First-principles data

GdIrSi3 (I4mm, #107) / r2SCAN meta-GGA / nearest-neighbour bond length d(Ir–Si): 2.33 Å / nearest-neighbour bond length d(Gd–Si): 3.07 Å